Computed values

| Formula | Space group | Method | Result |
|---|---|---|---|
| Ca2AsI | R-3m | HSE | computed band gap 2.2 eV |
| CrTiNbO6 | P42nm | r2SCAN+U | energy of formation -2.9 eV per atom |